DFT results

According to Boltzmann equation in PET-MAD, on a structure that the potential relaxed and DFT didn't, CdIn$_2$P$_4$Pb [I-42m] (temperature: 300) has a direction-averaged lattice thermal conductivity at 300 K from the phonon BTE with a machine-learning interatomic potential of 22.15 W/(m K), a maximum directional lattice thermal conductivity κ$_{lat}$ at T = 300 K (BTE with MLIP force constants) of 22.38 W/(m K), a lowest principal lattice thermal conductivity (LTC) at 300 K from a phonon BTE calculation with a machine learning potential (MLP) of 21.67 W/(m K), a κ$_L$,max/κ$_L$,min at 300 K (MLIP, BTE) of 1.03, an isotopically pure mean κ$_L$ at 300 K (MLIP, BTE) of 22.61 W/(m K) and an avg. phonon linewidth/frequency (300 K, BTE, ML potential) of 0.38 %.